Compound  System  Theory  Remark  Result
cation-anion co-doped m-ZrO$_2$ (P21/c), Al on 3.12% of cation sites, H on 1.56% of anion sites  stress-free, one quasi-random Zr31AlO63H cell  HSE06 on r²SCAN+rVV10 geometries  not checked against measurements  energy relative to the polar o-phase (Pca2_1) -60.3 meV per formula unit
Sc/1T-HfSe$_2$ monolayer with one upper-face Se monovacancy (one Sc atom, no substrate)  -  HSE06+rVV10 on r²SCAN+rVV10 geometries  the same calculation in r2SCAN+rVV10 missed its lab check; a site away from the opening is lower  E$_b$ at the lowest-energy site, relative to the free atom (positive = bound) 3.72 eV; most favorable site energy, adatom on the perfect sheet as reference -0.17 eV
amorphous TeO2  reaction Te-O + H2O → Te-OH + H-O of one molecule with one Te-O bond, at one 2.13 Å bond picked for a low transition state, with the attacked Te bonded to 4 O, and the leaving O to 2 Te at an angle of 112° to the bond, at the transition state  r²SCAN+rVV10  a learned potential made the glass; a higher saddle may lie on the way  QTAIM charge of the attacked Te center 2.30 e; Bader charge on the leaving O atom -1.20 e; QTAIM charge of the molecule's O atom -1.25 e; Bader charge on the transferred H atom 0.65 e
otherwise H-terminated 4H-SiC(0001)  reaction F* + H* → HF(g) (recombinative desorption) at two neighbouring top atoms (Si-F and Si-H), 0.98 nm² cell  r²SCAN+rVV10  its k-points omit Γ, so the gap may be too wide  computed energy gap of the unreacted thin slab including surface states 3.15 eV; computed thin-slab band gap with surface states for the product surface after any gaseous product has desorbed 1.65 eV